DFT results

| compound | space group | method | remark | volume [Å3/atom] |
|---|---|---|---|---|
| CaTiCo<sub>10</sub> | P6/mmm | DFT-PBE | doubtful | 13.1 |